First-principles data

* monoclinic ordered Hf₀.₅Zr₀.₅Se₂ (No. 10): r2SCAN+D3(BJ) calculated density 6.242 g/cm³, average nearest-neighbor distance 2.668 Å, average distance from Zr to its 6 nearest neighbors 2.688 Å, average distance from Hf to its 6 nearest neighbors 2.665 Å